First-principles data

crystal; symmetry; case; theory; remark; result
Zr2N2Se; P63/mmc; P substituting for N, 1 in 16; r2SCAN; -; energy of substitution 4.0 eV
monoclinic Si2CN4; #7; Se atom occupying a Si lattice site, substituted fraction x = 1/8; HSE06; doubtful: the cell isn't fully relaxed; "computed maximum gap around the Fermi energy 3.918 eV; computed HOMO-LUMO energy gap ΔEHL 3.918 eV"